Simulation summary

According to GGA-PBEsol, Ni in Fm-3m ([111] tensile deformation with full transverse and shear relaxation) has a strain energy (at 1% tensile strain) of 1.3 meV/atom, a strain energy (at 2.5% tensile strain) of 7.3 meV/atom, a strain energy (at 5% tensile strain) of 27.4 meV/atom, a strain energy (at 7.5% tensile strain) of 58.2 meV/atom, a strain energy (at 10% tensile strain) of 97.6 meV/atom and a strain energy (at 12.5% tensile strain) of 143.9 meV/atom.

According to detailed balance with unit sticking on r2SCAN+rVV10//rev-vdW-DF2, CpH adsorbed on Al/Cu-terminated θ-CuAl2(101) (remark: the same calculation in rev-vdW-DF2 missed its lab check on binding energies) has a log10 of the desorption rate constant in s⁻¹ (200 °C) of 8.5, a log10 of the desorption rate constant in s⁻¹ (300 °C) of 10.1 and a log10 of the desorption rate constant in s⁻¹ (400 °C) of 11.2.

According to harmonic transition-state theory on optB88-vdW//rev-vdW-DF2, the reaction CoCp(CO)2* → Co(cyclo[CCHCHCHCH])(CO)2* + H* on Si-terminated CoSi2(111) precovered with 3.4 (Cp) per nm² (A = 1.49 nm²) (remark: the same calculation in rev-vdW-DF2 missed its lab check on clean surfaces' barriers; the barrier may be far too high, as the path may not begin at the reactant's lowest pose; the surface itself rearranges; the layer rearranges into a higher form than its reference, and a lower one may exist; the search may have missed a lower arrangement of the layer; may be too fast, as any rise to the separated fragments isn't counted) has a log10 of the forward rate constant in s⁻¹ (200 °C) of -10.0, a log10 of the forward rate constant in s⁻¹ (300 °C) of -6.6, a log10 of the forward rate constant in s⁻¹ (400 °C) of -4.2 and a log10 of the reaction probability per collision from the gas (300 °C, if the layer doesn't block it) of -16.8.

According to HSE06 on r2SCAN+rVV10 geometries, non-polar orthorhombic Hf0.5Zr0.5O2 (space group Pbcn) co-doped with 3.12 cat.% Ca and 6.25 cat.% Ta (fully relaxed Zr15Hf14Ta2CaO64 supercell, one special quasi-random structure) (remark: not checked against measurements) has an energy relative to the polar Pca21 phase of 13.1 meV per formula unit.

At the PBEsol ΔSCF on r2SCAN+rVV10 geometries level, a surface Ru atom (bonded to 9 Ru, and to Cl of the adsorbate; 1.2 Å below the adsorbate-free surface's top heavy atom; one of 2 alike) beside intact adsorbed AlMeCl2 on O(2×2)/Ru(0001) surface with hcp-site O at 1/4 ML coverage (adsorbate coverage of 0.99 per nm²) (remark: its lab check passed, but had no case like this) shows a core-level Ru 3d5/2 binding energy (from the Fermi level, calibrated to one measured line) of 279.66 eV and a core-level Ru 3d5/2 binding-energy shift (relative to the substrate's own line) of -0.33 eV.

According to HSE06-D3//r2SCAN+rVV10, hydroxylated monoclinic ZrO2(-111) with 2.3 terminal OH, 2.3 bridging OH and 2.3 H2O per nm², with PH3 adsorbed (molecular adsorption, coverage 0.75 nm⁻²) (remark: not checked against measurements) has an adsorption energy (negative if bound) of -0.75 eV.

At the PBEsol on HSE06 geometries level, the complex formed by a Hf atom occupying an Al lattice site and the O vacancy in alpha-Al2O3 in R-3c (charge 0, spin 1/2, about C1 symmetry, nucleus: O with 4 Al at 1.86 to 2.02 Å, 3.01 Å from the atom with the most spin) shows an isotropic ¹⁷O hyperfine coupling a of -31.7 MHz, an axial ¹⁷O hyperfine coupling b (A∥ = a + 2b) of -3.69 MHz, a quadrupole coupling eQVzz/h of ¹⁷O of 2.42 MHz and a net spin on the atom (in its Voronoi cell) of 0.030 electrons.

According to LAK on r2SCAN geometries, an O atom (bonded to 3 In; 2.97 Å from the defect) at an O vacancy (charge +2; the missing O was bonded to 3 In and 1 Ga; nearest metals In at 2.2 Å, In at 2.3 Å, In at 2.5 Å, Ga at 2.6 Å and Ga at 3.1 Å) in amorphous In-Ga-Zn oxide (In:Ga:Zn = 2:1:3) (remark: such values missed their lab check; a learned potential made the glass) has a quadrupole coupling C_Q of ¹⁷O of 4.79 MHz.